DFT results

HSE06+D3 predicts that RuO4 (space group C2/c) (ε_biax = +2% in the (001) plane) has a calculated minimum direct band gap of 3.945 eV, a strain-induced change in total energy of 0.206 meV atom⁻¹ and an average in-plane stress (tensile positive) of 0.418 GPa. SCAN+rVV10 predicts that BaSb (space group P-62m) has a calculated minimum direct band gap of 0.744 eV. HSE06 gives Al4Ga2AsP5 (space group P3m1) a calculated minimum direct band gap of 2.674 eV and a hole conductivity effective mass (directional harmonic mean) of 0.351 m_e. PBEsol0 predicts that Ga2In2B4AsP7 (space group P1) (P1 atomic arrangement with 32% mixed pairs) (remark: doubtful: a label or description may not fit the structure that was computed) has a calculated minimum direct band gap of 1.666 eV. HSE06 predicts that La2CaGeO6 (space group R-3) has a calculated minimum direct band gap of 6.530 eV, an arithmetic mean of the Voigt and Reuss shear moduli of 54.94 GPa, a Young's modulus (Voigt–Reuss–Hill average) of 144.1 GPa, an elastic stiffness constant C11 of 241.7 GPa, an elastic stiffness constant C12 of 94.90 GPa and an elastic stiffness constant C13 of 65.22 GPa. mTASK gives NbGaCa2O6 (space group I4/m) (at the lattice parameters of Sr2GaNbO6) a calculated minimum direct band gap of 4.728 eV. M06 predicts that β-acetonitrile (C2H3N) (space group Cmc21) (+1.5% uniaxial strain along [010]) has a calculated minimum direct band gap of 9.204 eV. HSE06 predicts that Cs2RbIrF6 (space group I4/m) has a calculated minimum direct band gap of 4.747 eV. vdW-DF3-opt2 gives reidite (ZrSiO4) (space group I41/a) (+1.5% biaxial strain in the (110) plane) a calculated minimum direct band gap of 4.247 eV. r2SCANh gives Na3LaTe3 (space group R-3) a calculated minimum direct band gap of 3.321 eV and a median optical transition energy E_med of 5.529 eV. rev-vdW-DF2 predicts that NbCl5 (space group P63/mmc) has a calculated minimum direct band gap of 2.610 eV. Measurements on NbCl5 (C2/m) find a band gap of 2.7 eV. DD-r2SCANH gives Al5InAs5Sb (space group Cm) a calculated minimum direct band gap of 1.861 eV. HSE03 gives ScGe2BiSe5 (space group R3m) a calculated minimum direct band gap of 0.480 eV. PBEsol gives CdZnRbBO3Cl2 (space group R3) (at 0.5 GPa) a calculated minimum direct band gap of 3.664 eV. HSE03 gives Ge2H6O2Se (space group Cmcm) (at the lattice parameters of Ge2H6O2S) a calculated minimum direct band gap of 3.636 eV and a hole conductivity effective mass (directional harmonic mean) of 1.333 m_e. HSE06 gives Pb2CdSnSe2S2 (space group Pm) (+1.6% biaxial strain in the (100) plane) a calculated minimum direct band gap of 0.372 eV.